The C_i defect in ordered Sc0.25Al0.75N (Cm) was studied in r2SCAN, against HSE06's band edges, where its donor energy level below the bottom of the conduction band equals 2.01 eV, its acceptor charge transition level referenced to the VBM equals 3.02 eV and its trap depth of the deepest defect level, relative to the nearest band edge equals 2.01 eV.
Within r2SCAN, against HSE06's band edges, the Fe_Si defect in α-quartz silicon(IV) oxide (P3_221) is found to have a donor energy level below the bottom of the conduction band of 6.56 eV, an acceptor charge transition level referenced to the VBM of 2.88 eV, a trap depth of the deepest defect level, relative to the nearest band edge of 2.88 eV, a defect PL peak position of 3.67 eV and a classical barrier for nonradiative carrier capture of 2.73 eV.
The Au_i defect in ordered In0.875Al0.125Sb (F-43m) was studied in a hydrogen-like model (on r2SCAN+rVV10's band mass) (remark: a hydrogen-like estimate), where its donor energy level below the bottom of the conduction band equals 0.00 eV and its trap depth of the deepest defect level, relative to the nearest band edge equals 0.00 eV.
Within r2SCAN, against HSE06's band edges, Fe on Al's site in InAl3P4 (P-43m) is found to have a donor energy level below the bottom of the conduction band of 2.30 eV, an acceptor charge transition level referenced to the VBM of 1.34 eV, a trap depth of the deepest defect level, relative to the nearest band edge of 1.07 eV, a defect PL peak position of 1.24 eV and a classical barrier for nonradiative carrier capture of 3.75 eV.
Ag on Ga's site in InGa3N4 (Cm) was studied in r2SCAN, against HSE06's band edges, where its donor energy level below the bottom of the conduction band equals 1.58 eV.
Within r2SCAN+rVV10, against HSE06's band edges, the Bi_Se defect in SiSeS (P2_1/c) is found to have a donor energy level below the bottom of the conduction band of 2.26 eV, an acceptor charge transition level referenced to the VBM of 2.63 eV and a trap depth of the deepest defect level, relative to the nearest band edge of 1.43 eV.
The Zr_V defect in tetragonal lanthanum orthovanadate (I4_1/amd) was studied in r2SCAN, against HSE06's band edges, where its donor energy level below the bottom of the conduction band equals 3.36 eV, its acceptor charge transition level referenced to the VBM equals 1.22 eV, its trap depth of the deepest defect level, relative to the nearest band edge equals 1.22 eV, its defect PL peak position equals 2.40 eV and its classical barrier for nonradiative carrier capture equals 1.45 eV.
The Be_i defect in ordered MgGe0.5Si0.5N2 (Pmn2_1) was studied in r2SCAN, against HSE06's band edges, where its donor energy level below the bottom of the conduction band equals 1.16 eV and its trap depth of the deepest defect level, relative to the nearest band edge equals 1.16 eV.
Within r2SCAN, against HSE06's band edges, Pd on Ge's site in MgGeAs2 (I-42d) is found to have a donor energy level below the bottom of the conduction band of 1.17 eV, an acceptor charge transition level referenced to the VBM of 0.73 eV and a trap depth of the deepest defect level, relative to the nearest band edge of 0.73 eV.
Bi on Se's site in Al4C2SeS (I-4) was studied in r2SCAN, against HSE06's band edges, where its donor energy level below the bottom of the conduction band equals 1.23 eV, its acceptor charge transition level referenced to the VBM equals 1.59 eV and its trap depth of the deepest defect level, relative to the nearest band edge equals 1.06 eV.
The O_i defect in bismuth sulphide (Pnma) was studied in r2SCAN+rVV10, against HSE06's band edges, where its donor energy level below the bottom of the conduction band equals 1.07 eV, its acceptor charge transition level referenced to the VBM equals 1.06 eV and its trap depth of the deepest defect level, relative to the nearest band edge equals 0.92 eV.
Interstitial P in Hf2ON2 (P1) was studied in r2SCAN, against HSE06's band edges, where its donor energy level below the bottom of the conduction band equals 0.80 eV, its acceptor charge transition level referenced to the VBM equals 2.28 eV and its trap depth of the deepest defect level, relative to the nearest band edge equals 1.51 eV.
Interstitial Mg in BiSb7Te12 (C2/m) was studied in a hydrogen-like model (on r2SCAN+rVV10's band mass) (remark: a hydrogen-like estimate), where its donor energy level below the bottom of the conduction band equals 0.00 eV and its trap depth of the deepest defect level, relative to the nearest band edge equals 0.00 eV.
Interstitial Na in ScGa7N8 (Cm) was studied in a hydrogen-like model (on r2SCAN's band mass) (remark: a hydrogen-like estimate), where its donor energy level below the bottom of the conduction band equals 0.03 eV and its trap depth of the deepest defect level, relative to the nearest band edge equals 0.03 eV.
The Ag_i defect in barium digermanate (Cmce) was studied in r2SCAN, against HSE06's band edges, where its donor energy level below the bottom of the conduction band equals 0.36 eV, its trap depth of the deepest defect level, relative to the nearest band edge equals 1.52 eV and its acceptor charge transition level referenced to the VBM equals 3.55 eV.
Within r2SCAN, against HSE06's band edges, the Zn_i defect in Ca3Ta2O8 (I4_1/a) is found to have a donor energy level below the bottom of the conduction band of 1.76 eV and a trap depth of the deepest defect level, relative to the nearest band edge of 1.76 eV.
Interstitial Be in Ga3AlP4 (I-42m) was studied in r2SCAN, against HSE06's band edges, where its donor energy level below the bottom of the conduction band equals 0.15 eV, its acceptor charge transition level referenced to the VBM equals 2.13 eV and its trap depth of the deepest defect level, relative to the nearest band edge equals 0.90 eV.
Cr on Al's site in Al2O3 (Pbcn) was studied in r2SCAN, against HSE06's band edges, where its donor energy level below the bottom of the conduction band equals 5.61 eV, its acceptor charge transition level referenced to the VBM equals 5.96 eV and its trap depth of the deepest defect level, relative to the nearest band edge equals 1.88 eV.
Within r2SCAN, against HSE06's band edges, the C_N defect in Hf2(CN2)N2 (P-3m1) is found to have a donor energy level below the bottom of the conduction band of 2.47 eV, an acceptor charge transition level referenced to the VBM of 1.07 eV, a trap depth of the deepest defect level, relative to the nearest band edge of 1.07 eV, a defect PL peak position of 2.09 eV and a classical barrier for nonradiative carrier capture of 1.96 eV.
Within r2SCAN, against HSE06's band edges, interstitial H in LuBi3O6 (R-3) is found to have a donor energy level below the bottom of the conduction band of 0.94 eV, a trap depth of the deepest defect level, relative to the nearest band edge of 0.94 eV, an acceptor charge transition level referenced to the VBM of 2.51 eV and a defect formation energy of interstitial hydrogen in the +1 charge state for E_F at the top of the valence band of -1.51 eV.
Within r2SCAN+rVV10, against HSE06's band edges, the Mo_V defect in β-divanadium pentoxide is found to have a donor energy level below the bottom of the conduction band of 0.23 eV and a trap depth of the deepest defect level, relative to the nearest band edge of 0.23 eV.
The Na_i defect in pyrophyllite dehydroxylate (Al2Si4O11) was studied in r2SCAN+rVV10, against HSE06's band edges, where its donor energy level below the bottom of the conduction band equals 1.03 eV and its trap depth of the deepest defect level, relative to the nearest band edge equals 1.03 eV.
V on As's site in realgar (As4S4) (P21/c) was studied in r2SCAN+rVV10, against HSE06's band edges, where its donor energy level below the bottom of the conduction band equals 1.83 eV, its acceptor charge transition level referenced to the VBM equals 1.46 eV and its trap depth of the deepest defect level, relative to the nearest band edge equals 0.79 eV.
The B_Si defect in ordered Mg0.5Cd0.5SiP2 (I-4) was studied in r2SCAN, against HSE06's band edges, where its donor energy level below the bottom of the conduction band equals 1.55 eV, its trap depth of the deepest defect level, relative to the nearest band edge equals 0.56 eV, its acceptor charge transition level referenced to the VBM equals 0.56 eV, its classical barrier for nonradiative carrier capture equals 4.14 eV and its acceptor PL peak energy equals 1.53 eV.
Within r2SCAN, against HSE06's band edges, the Au_i defect in magnesium boronitride (P4/mmm) is found to have a donor energy level below the bottom of the conduction band of 0.21 eV and a trap depth of the deepest defect level, relative to the nearest band edge of 0.21 eV.
The Bi_Mg defect in ordered Mg0.125Zn0.875O (P3m1) was studied in a hydrogen-like model (on r2SCAN's band mass) (remark: a hydrogen-like estimate), where its donor energy level below the bottom of the conduction band equals 0.04 eV.
Within r2SCAN, against HSE06's band edges, interstitial K in fergusonite LuNbO4 (C2/c) is found to have a donor energy level below the bottom of the conduction band of 1.12 eV, an acceptor charge transition level referenced to the VBM of 4.40 eV and a trap depth of the deepest defect level, relative to the nearest band edge of 1.12 eV.
The Zn_i defect in Ag2SnTe2S (Cmc2_1) was studied in r2SCAN+rVV10, against HSE06's band edges, where its donor energy level below the bottom of the conduction band equals 0.21 eV and its trap depth of the deepest defect level, relative to the nearest band edge equals 0.26 eV.
Interstitial S in Ba4Ti3O10 (Fmm2) was studied in r2SCAN, against HSE06's band edges, where its donor energy level below the bottom of the conduction band equals 2.32 eV and its trap depth of the deepest defect level, relative to the nearest band edge equals 1.52 eV.
Within r2SCAN, against HSE06's band edges, the Mn_i defect in triboron silicide (Imma) is found to have a donor energy level below the bottom of the conduction band of 0.32 eV and a trap depth of the deepest defect level, relative to the nearest band edge of 1.05 eV.
Within r2SCAN, against HSE06's band edges, interstitial O in Mg2AsN3 (Cmc21) is found to have a donor energy level below the bottom of the conduction band of 3.02 eV, an acceptor charge transition level referenced to the VBM of 2.79 eV and a trap depth of the deepest defect level, relative to the nearest band edge of 1.31 eV.
Within r2SCAN+rVV10, against HSE06's band edges, the Ga_C defect in C3H3O3N7 (P-1) is found to have a donor energy level below the bottom of the conduction band of 2.66 eV, an acceptor charge transition level referenced to the VBM of 2.88 eV and a trap depth of the deepest defect level, relative to the nearest band edge of 1.59 eV.